Computed values

Calculations on L12 PtNi$_3$ with GGA-PBE yield a DOS within ~0.2 eV of E$_F$ of 1.634 states/eV per atom, an average v$_F$ of 2.509 10⁵ m/s, a DOS spin polarization near E$_F$ of -67.34 % and a largest atomic spin magnetic moment of 0.719 μ_B.